Simulation summary

Compound & Space group & Theory & Result \\
\hline
orthorhombic Zn$_{7}$S$_{6}$Se & Imm2, orthorhombic & r²SCAN & cell parameter a 3.836 Å; lattice parameter b 26.88 Å; c-axis lattice parameter 5.424 Å; density 4.329 g cm⁻³; average nearest-neighbor distance 2.339 Å; minimum first-shell coordination distance d$_{min}$ of Zn 2.327 Å \\
D019 Ti$_{3}$Ga & P6$_{3}$/mmc, hexagonal & PBE & lowest optical phonon frequency at Γ (imaginary shown as negative) 133.0 cm^-1 \\
tetragonal VZn$_{2}$Al & P4/mmm, tetragonal & PET-MAD-S 1.6 (machine-learned potential) & lowest optical phonon frequency at Γ (imaginary shown as negative) 166.6 cm^-1 \\
macedonite (lead titanate) & - & HSE06 & calculated min. direct gap 3.902 eV \\